compound	symmetry	theory	result
Mo2NiPt	Pmm2	LDA	density of states within about 0.2 eV of the Fermi energy 0.816 states/eV per atom; mean carrier speed at the Fermi energy 3.335 10⁵ m/s
C₄H₁₂F₂CuN₂₀	P4nc	rVV10	incompressibility 31 GPa